[the Wannier-Mott model (on r2SCAN's masses and permittivity)] defect chalcopyrite zinc gallium selenide (remark: by the Wannier-Mott model): theoretical E_b of the optical-gap exciton = 0.03 eV